Computed values

We ran r²SCAN on VRh4Ga3 (space group P4/mmm) and found that its log moment slope with log volume is 0.77 and its hydrostatic bulk modulus is 209 GPa.

When Rb2TiHF7 (space group P21/m) is calculated with r²SCAN, the energy above hull is 1 meV/atom, the cohesive energy is 4.53 eV/atom and the density is 3.30 g/cm³.

We ran r²SCAN+U+rVV10 on Tl3Mn2Br8 (space group C2/m) and found that its magnetisation is 0.24 T and its spin polarisation at Fermi level is 100 %.

When LiMn2O4 (space group C2/m) is calculated with r²SCAN+U, the elastic constant (C46) is 21.1 GPa.

When Gd2AuAl6Si4 (space group R-3m) is calculated with r²SCAN, the mean interband ε2 from 800 to 2500 nm is 16.

When ZrZnInAl (space group Pmmm) is calculated with r²SCAN, the elastic constant (C11) is 191 GPa, the elastic constant (C12) is 54.1 GPa, the elastic constant (C13) is 55.8 GPa, the elastic constant (C22) is 197 GPa, the elastic constant (C23) is 63.4 GPa and the elastic constant (C33) is 196 GPa.

We ran r²SCAN on VNi2PdPt (space group P2_1/m) and found that its permittivity at 633 nm (ε1) is -10 and its permittivity at 633 nm (ε2) is 42.

We ran r²SCAN+rVV10 on LiGeSbTe3 (space group P3m1) and found that its computed band gap is 0.85 eV.

When KCuMnCl6 (space group C2) is calculated with r²SCAN+U+rVV10, the mean spins with what they induce (Cu) is 1 μB and the mean spins with what they induce (Mn) is 4 μB.

When Zr6FeS2 (space group Pnnm) is calculated with r²SCAN, the mean Bader basin volume (Zr) is 18.0 Å³, the mean Bader basin volume (Fe) is 22.1 Å³ and the mean Bader basin volume (S) is 21.0 Å³.

We ran HSE on CsK2PuCl5 (space group Immm) and found that its computed least direct gap is 0.82 eV.

When ordered CdTe0.75Se0.25 (space group P-43m) is calculated with r²SCAN+rVV10, the elastic constant (C11) is 55.8 GPa, the elastic constant (C12) is 39.8 GPa and the elastic constant (C44) is 19.5 GPa.